{"formula": "gaseous Pd(acac)", "case": "name: (acetylacetonato)palladium", "xc": "binary-encounter-Bethe (BEB) theory on G0W0 levels//ωB97X-D3(BJ)", "remark": "not checked against measurements", "total electron-impact ionization cross section Q_ion(70 eV) [Å²]": 23.4, "total electron-impact ionization cross section Q_ion(100 eV) [Å²]": 23.1, "total electron-impact ionization cross section Q_ion(200 eV) [Å²]": 18.9, "total electron-impact ionization cross section Q_ion(500 eV) [Å²]": 11.4, "total electron-impact ionization cross section Q_ion(1000 eV) [Å²]": 6.99}
{"formula": "gaseous MoBr2(CO)3", "case": "name: dibromotricarbonylmolybdenum", "xc": "binary-encounter-Bethe (BEB) theory on G0W0 levels//ωB97X-D3(BJ)", "remark": "not checked against measurements; a ground state's spin is unsure", "total electron-impact ionization cross section Q_ion(70 eV) [Å²]": 22.4, "total electron-impact ionization cross section Q_ion(100 eV) [Å²]": 21.9, "total electron-impact ionization cross section Q_ion(200 eV) [Å²]": 17.5, "total electron-impact ionization cross section Q_ion(500 eV) [Å²]": 10.4, "total electron-impact ionization cross section Q_ion(1000 eV) [Å²]": 6.33}